Simulation summary

When a nanosheet of ScSiTe3 [P-31m, No. 162] (1 layer thick) is calculated with HSE06+D3, the E_vac − E_CBM is 4.5 eV.
We ran HISS on a (100) slab of Rb2NaMnF6 [I4/mmm, No. 139] (11.7 Å thick film) and found that its calculated bandgap is 4.8 eV.
We ran hybrid DFT (HSE06) on H(i)^{0} in Hf4O [R-3, No. 148] (supercell of 30 atoms) and found that its calculated highest occupied to lowest unoccupied eigenvalue gap is 0.000 eV.
When Zn(Si) in B2 iron monosilicide (1-in-16 replacement) is calculated with OFR2 (remark: doubtful: it includes the strain energy of another functional's geometry), the substitutional energy is 0.6 eV.
When Pt(Ga) in zinc-blende gallium phosphide [F-43m, No. 216] (1-in-27 replacement) is calculated with r2SCAN+D3(BJ) (remark: doubtful: the moment doesn't fit the electron count, so bands are partly filled on this k-mesh), the total spin magnetic moment of the cell is 1.25 μ_B and the largest single-site spin moment (m_max) is 0.279 μ_B.
When Bi(Te)^{0} (site 3 of 8) in Bi2Sb4SeTe8 [P3m1, No. 156] (supercell of 45 atoms) is calculated with r2SCAN+D3(BJ), the average outward breathing displacement of the defect's nearest neighbours is -0.030 angstrom and the largest atomic shift in the host crystal is 0.059 angstrom.
When a (10-10) slab of silver fluoride [P63/mmc, No. 194] (13.2 Å thick film) is calculated with DFT (r2SCAN), the calculated bandgap is 0.0 eV. Experiment gives bulk AgF (Fm-3m) a band gap of 2.8 eV.
We ran DFT (LDA) on a (001) slab of YCu4 [I4/mmm, No. 139] (8.9 Å thick film) (remark: doubtful: it includes the strain energy of another functional's geometry) and found that its γ_surf is 1.4 J/m2.